Simulation summary

amorphous InGaZnO4, O atom (bonded to 1 In and 3 Zn; to 1 In and 2 Zn without the defect; 2.38 Å from the defect) at an O vacancy holding two H (charge 0; as two H on metals; the missing O was bonded to 1 In, 1 Ga and 1 Zn; nearest metals Ga at 1.8 Å, Zn at 2.2 Å, In at 2.3 Å, Zn at 2.8 Å and Ga at 3.6 Å)
functional: LAK on r²SCAN geometries
remark: such values missed their lab check; a learned potential made the glass; includes a lasting rearrangement of the glass
NQCC C_Q for ¹⁷O: -3.22 MHz